{"compound": "monoclinic KCr5O8", "space_group": "C2/m", "method": "r²SCAN+U shifted to the HSE06 gap", "refractive index at 589 nm in a direction 28° from the a axis": 2.09, "refractive index (589 nm, 44° from c)": 2.12, "n (E ∥ b, λ = 589 nm)": 2.20}
{"compound": "monoclinic C23H19N3S2", "space_group": "C2", "method": "r²SCAN+rVV10", "E above hull [meV atom⁻¹]": 204, "cohesive energy per atom [eV per atom]": 5.13, "ρ_calc [g/cm3]": 1.45}
{"compound": "rhombohedral Zr2Au3Zn3", "space_group": "R3m", "method": "r²SCAN", "average Bader volume of Zr [Å³]": 13.6, "average Bader volume of Au [Å³]": 22.7, "average Bader volume of Zn [Å³]": 14.6}
{"compound": "trigonal Rb3Mg2PuCl9", "space_group": "P-3m1", "method": "r²SCAN+rVV10 shifted to the HSE06 gap", "n∞": 1.75, "optical dielectric constant": 3.05, "index of refraction at 589 nm": 1.92, "optical birefringence (λ → ∞)": 0.006, "birefringence (λ = 589 nm)": 0.082, "direct absorption edge (α = 1 μm⁻¹) [eV]": 1.76}
{"compound": "triclinic Cu2Mg(PO4)2", "space_group": "P1", "method": "HSE06", "largest sphere-integrated Cu moment magnitude [Bohr magnetons]": 0.80}
{"compound": "K3Sc3NpTe8", "space_group": "R-3m", "method": "r²SCAN+rVV10", "average Bader charge of K [e]": 0.79, "average Bader charge of Sc [e]": 1.72, "average Bader charge of Np [e]": 1.70, "average Bader charge of Te [e]": -1.15}
{"compound": "orthorhombic LiCuMgS2", "space_group": "Pccm", "method": "r²SCAN", "m*h,∥c [m_e]": 0.91, "hole effective mass along the b axis [m_e]": 2.3, "mh* (∥ a) [m_e]": 2.3}
{"compound": "monoclinic MnPdTe4", "space_group": "P2/m", "method": "r²SCAN+rVV10", "m(Mn) [Bohr magnetons]": 3.73, "m(Pd) [Bohr magnetons]": 0.05}
{"compound": "Y3Ru2Hg", "space_group": "P4/mmm", "method": "r²SCAN", "computed bandgap [eV]": 0.00}
{"compound": "tetragonal Y5Te", "space_group": "P4/mmm", "method": "r²SCAN", "CIELAB lightness L*": 74, "CIELAB a*": 0.00, "yellowness (b*)": 0.00, "CIELAB chroma C*": 0.00}
{"compound": "tetragonal RaCaGe", "space_group": "P4/nmm", "method": "r²SCAN", "V/N [A^3/atom]": 35.7}
{"compound": "cubic Sc6Zn2ON", "space_group": "Fm-3m", "method": "r²SCAN", "Vzz(N) [×10²¹ V/m²]": 0.00}
{"compound": "rhombohedral SrPd2Ag", "space_group": "R-3m", "method": "r²SCAN", "formation energy [eV per atom]": -0.50}
{"compound": "Y5Sc3S8", "space_group": "R-3m", "method": "r²SCAN", "remark": "metallic, and in good metals electrons carry most of the heat", "B/G": 2.02, "longitudinal elastic wave velocity (vl) [km s⁻¹]": 6.20, "sound velocity vT (shear mode) [km s⁻¹]": 3.39, "vm [km s⁻¹]": 3.78, "θ_Debye [K]": 415, "minimum lattice thermal conductivity κ_min [W m⁻¹ K⁻¹]": 0.98}
{"compound": "monoclinic MnCr2Te6", "space_group": "C2/m", "method": "r²SCAN+rVV10", "Mn-site μ_spin magnitude (incl. SOC) [Bohr magnetons]": 3.52, "Cr-site μ_spin magnitude (incl. SOC) [Bohr magnetons]": 2.99, "Te-site μ_spin magnitude (incl. SOC) [Bohr magnetons]": 0.20, "spin contribution to the total magnetic moment with SOC [μB per formula unit]": 8.11}
{"compound": "DyPd2Si", "space_group": "Pnma", "method": "r²SCAN", "Vzz(Pd) [×10²¹ V/m²]": -6.46, "asymmetry parameter of the electric field gradient at Pd": 0.65, "absolute value of the nuclear quadrupole coupling constant of palladium [MHz]": 103, "highest pure quadrupole resonance frequency of palladium [MHz]": 28.9, "Vzz(Si) [×10²¹ V/m²]": 1.90, "asymmetry parameter of the electric field gradient at Si": 0.75}
{"compound": "TiMn2Fe", "space_group": "F-43m", "method": "r²SCAN", "V/N [A^3/atom]": 13.1}
{"compound": "cubic TiRuOsGe", "space_group": "F-43m", "method": "r²SCAN shifted to the HSE06 gap", "n∞": 4.70, "optical dielectric constant": 22.1, "index of refraction at 589 nm": 5.70, "direct absorption edge (α = 1 μm⁻¹) [eV]": 1.28, "computed absorption threshold measured from the band-gap energy [eV]": 0.59, "direct absorption edge (α = 10 μm⁻¹) [eV]": 2.07}
{"compound": "BaNp2S4", "space_group": "Cmcm", "method": "r²SCAN+rVV10", "m(Np) [Bohr magnetons]": 3.59}
{"compound": "PbCdNiO4", "space_group": "Imma", "method": "r²SCAN+U shifted to the HSE06 gap", "n∞": 2.20, "optical dielectric constant": 4.86, "index of refraction at 589 nm": 2.38, "optical birefringence (λ → ∞)": 0.107, "birefringence (λ = 589 nm)": 0.104, "direct absorption edge (α = 1 μm⁻¹) [eV]": 2.32}
{"compound": "rhombohedral Hf3NbAl8", "space_group": "R3m", "method": "r²SCAN", "small-sphere absorption in water over the 400–700 nm range [μm²/μm³]": 11, "small-sphere absorption in water over the 700–1350 nm range [μm²/μm³]": 4.2}
{"compound": "CsRb2AuO", "space_group": "P4/mmm", "method": "HSE06", "computed bandgap [eV]": 0.71}
{"compound": "tetragonal Hf2MnAg", "space_group": "P4/mmm", "method": "r²SCAN", "elastic stiffness C11 [GPa]": 246, "elastic stiffness C12 [GPa]": 68.5, "elastic stiffness C13 [GPa]": 115, "elastic stiffness C33 [GPa]": 162, "elastic stiffness C44 [GPa]": 59.5, "elastic stiffness C66 [GPa]": 30.2}
{"compound": "orthorhombic La2MgZn5", "space_group": "Cmcm", "method": "r²SCAN", "distance between nearest zinc atoms [angstrom]": 2.56, "shortest Mg–Zn bond length [angstrom]": 2.70, "shortest La–Zn bond length [angstrom]": 3.17}
{"compound": "monoclinic PdPO4·H2O", "space_group": "C2/c", "method": "r²SCAN", "V/N [A^3/atom]": 10.1}
{"compound": "tetragonal Sr5Pb3", "space_group": "I4/mcm", "method": "r²SCAN", "small-sphere absorption in water over the 400–700 nm range [μm²/μm³]": 17, "small-sphere absorption in water over the 700–1350 nm range [μm²/μm³]": 2.9}
{"compound": "cubic Sr2InIrO6", "space_group": "Fm-3m", "method": "r²SCAN", "density of states at the Fermi level with spin-orbit coupling [per eV per atom]": 0.26}
{"compound": "rhombohedral Ca2PtAl3", "space_group": "R-3m", "method": "r²SCAN", "electron occupation of the 5d subshell per platinum atom": 9.2, "centroid of the occupied Pt 5d PDOS (EF = 0) [eV]": -3.54, "electron occupation of the 3p subshell per aluminum atom": 2.7, "centroid of the occupied Al 3p PDOS (EF = 0) [eV]": -2.84}
{"compound": "orthorhombic Mg2Pd5Pt", "space_group": "Pbam", "method": "r²SCAN", "Pd-4d N(EF) per eV per Pd atom": 0.90, "Pt-5d N(EF) per eV per Pt atom": 1.14}
{"compound": "tetragonal CuZn2GeSe4", "space_group": "I-42m", "method": "r²SCAN", "average Bader charge of Cu [e]": 0.43, "average Bader charge of Zn [e]": 0.82, "average Bader charge of Ge [e]": 0.79, "average Bader charge of Se [e]": -0.71}
{"compound": "54R-ZnS", "space_group": "R3m", "method": "r²SCAN", "density-of-states mass of conduction electrons [m_e]": 0.20, "300 K effective density of conduction-band states NC [per cm³]": 2.3e+18, "energy separation between the two lowest conduction bands [eV]": 0.01, "hole mass [m_e]": 1.4, "density of states effective mass of holes [m_e]": 2.0, "300 K effective density of valence-band states NV [per cm³]": 7.2e+19, "experiment": "ZnS (phase not stated): hole mass 0.59 m_e"}
{"compound": "monoclinic Sr3Ag2Au4", "space_group": "C2/m", "method": "r²SCAN", "V/N [A^3/atom]": 25.4}